Calculated properties

Formula & Method & Shortest Cl–Cu bond length between adsorbate and surface [Å] & Longest intra-adsorbate Al-C bond length [Å] & d(Al–Cl) in the adsorbate [Å] \\
\hline
Al(CH3)3Cl on Cu(111) & rev-vdW-DF2 & 2.43 & 2.00 & 2.51 \\